vdW-DF-cx run on ScGe3O6H3 (R3m) finished: mean electron effective mass = 0.87 m_e
rev-vdW-DF2 run on indium selenide bromide (P3m1, trigonal) finished: mean electron effective mass = 0.18 m_e
r²SCAN run on lithium barium orthosilicate (I-42m, tetragonal) finished: mean electron effective mass = 0.52 m_e
GAM run on C7H10O5 (P1, triclinic) (remark: doubtful) finished: mean electron effective mass = 5.15 m_e
TASK run on C8H18N2Te4 (C2/m, monoclinic), at 2 GPa finished: mean electron effective mass = 1.52 m_e
PBEsol run on LiO2I (C2/c, monoclinic) (remark: doubtful: the gap is so narrow that the bands may be inverted) finished: mean electron effective mass = 0.34 m_e
rVV10 run on C6H5IN2 (P-1) (remark: doubtful) finished: mean electron effective mass = 3.28 m_e
r²SCAN run on MgZnSe2 (R3m), +1.6% biaxial strain in the (10-10) plane finished: mean electron effective mass = 0.16 m_e
MGGAC run on ordered Sn0.5Si2.5N4 (Pm, monoclinic), +6.75% shear strain between [010] and [001] finished: mean electron effective mass = 0.54 m_e
r²SCAN run on Rb3MnO4 (I-42m, tetragonal) finished: mean electron effective mass = 2.32 m_e
vdW-DF-cx run on brannerite-type zinc metavanadate (C2/m, monoclinic) (remark: doubtful) finished: mean electron effective mass = 1.64 m_e
optPBE-vdW run on YCoZn4 (F-43m, cubic), at 7.5 GPa (remark: doubtful: the gap is so narrow that the bands may be inverted) finished: mean electron effective mass = 0.83 m_e
TASK run on Al3Ga3S6TeSe2 (Cm, monoclinic), +2% biaxial strain in the (001) plane finished: mean electron effective mass = 0.46 m_e
PBEsol run on La2AlLuO6 (Pm) finished: mean electron effective mass = 0.53 m_e
LDA run on Ge4H8N2S2 (C2/c, monoclinic) finished: mean electron effective mass = 0.60 m_e
rev-vdW-DF2 run on Mo2VReS8 (Imm2, orthorhombic) finished: mean electron effective mass = 0.73 m_e
r²SCAN run on chalcopyrite-type CuPN2, -0.8% uniaxial strain along [001] finished: mean electron effective mass = 0.40 m_e
r²SCAN+rVV10 run on C14H8Se2 (P2_1/c, monoclinic), +1% biaxial strain in the (100) plane finished: mean electron effective mass = 2.16 m_e
LDA run on NbI5 (P-1), at 2 GPa finished: mean electron effective mass = 1.22 m_e
HSE06+D3(BJ) run on C7H13ClN2O5 (P2_1/c, monoclinic), +1.2% shear strain between [001] and [010] (remark: doubtful: the cell isn't fully relaxed) finished: mean electron effective mass = 3.71 m_e
PBEsol+D3(BJ) run on I2Br (C2, monoclinic), +1% uniaxial strain along [100] finished: mean electron effective mass = 0.70 m_e
r²SCAN run on zinc titanium nitride (I-42d, tetragonal) finished: mean electron effective mass = 0.73 m_e
rev-vdW-DF2 run on ordered Mo0.25W0.75Se1.75Te0.25 (P3m1, trigonal) finished: mean electron effective mass = 0.64 m_e
r²SCAN-L run on LiH3O2 (C2/m, monoclinic), +0.75% biaxial strain in the (001) plane finished: mean electron effective mass = 0.57 m_e